Calculated properties

With DFT (PBEsol), we obtain for CdLi₂Sn [P6̄m2] a D(E) averaged from about 0.2 eV below to about 0.2 eV above E_F of 0.460 states/eV per atom and an average Fermi velocity of 8.835 10⁵ m/s. Calculations on AsMnPt [F4̄3m] with PET-OMat-S (machine-learned potential) (remark: without LO-TO splitting) yield a highest optical phonon frequency at Γ of 191 cm⁻¹. Calculations on GaInN₂ [P3m1] (-1.5% (0001) biaxial strain) with r2SCAN meta-GGA (remark: without LO-TO splitting) yield a highest optical phonon frequency at Γ of 677 cm⁻¹. With PBE+D3(BJ), we obtain for CrO₃ (chromium(VI) oxide) [Ama2] (-0.8% (010) biaxial strain) (remark: doubtful) a CBM effective mass of 5.71 m_0. With PBEsol+D3, we obtain for AlMg₂Sr [P4/mmm] (remark: doubtful) an average Fermi velocity of 5.147 10⁵ m/s. With DFT (PBE), we obtain for B1 magnesium selenide (remark: without LO-TO splitting) a highest optical phonon frequency at Γ of 174 cm⁻¹. With r2SCAN+D3(BJ), we obtain for HgS₂Zn [P6₃mc] a c33 of 130.3 GPa, a c44 of 19.90 GPa, a Poisson's ratio (Voigt–Reuss–Hill average) of 0.353, a longitudinal wave speed c_L in a polycrystal of 3.990 km s⁻¹, an aggregate shear-wave velocity V_S of 1.902 km s⁻¹ and a Debye temperature from elastic constants of 226.5 K. With SevenNet-l3i5 (machine-learned potential), we obtain for Ag3SbO4 [P-43n] a ΔE_f of -0.5 eV atom⁻¹. With r2SCAN meta-GGA, we obtain for HfO₆SnSr₂ [P4/mmm] an atomic volume of 14 Å³ per atom. With PBE+U, we obtain for Gd₄Ge₅Ir₉ [R3̄m] a ΔE_f of -0.7 eV atom⁻¹. Calculations on Cd₃Se₄Zn [P3m1] with DFT (PBE) yield an orientationally averaged effective hole mass (harmonic average) of 0.210 m_0. Calculations on Ga₄SSe₂Te [P3m1] (P3m1 atomic arrangement with 12% mixed pairs) with DFT-LDA (remark: doubtful: the gap is so narrow that the bands may be inverted) yield a CBM effective mass of 0.09 m_0. With DFT (PBE), we obtain for Ge₃S₂Te [I4/mmm] (remark: doubtful: the gap is so narrow that the bands may be crossed or inverted) a theoretical minimum direct band gap of 0.115 eV. Calculations on CsBr (cesium bromide) [F4̄3m] with PBE+D4+SOC yield a theoretical minimum direct band gap of 4.126 eV. Experimentally, CsBr (Pm-3m) has a band gap of 7.18 eV. With RPBE, we obtain for Al₅CuNiPt₂ [P3m1] (at 4.5 GPa) a D(E) averaged from about 0.2 eV below to about 0.2 eV above E_F of 0.520 states/eV per atom. With r2SCAN meta-GGA, we obtain for Cd₂Mg₃O₅ [Immm] (+1% (001) biaxial strain) a theoretical minimum direct band gap of 2.495 eV.